With r2SCAN, we obtain for monoclinic Zn$_{4}$Se$_{2}$TeS [Pm] a formation energy referenced to the R3m phases of Zn$_{2}$SeTe and Zn$_{2}$SeS of 18.11 meV atom⁻¹.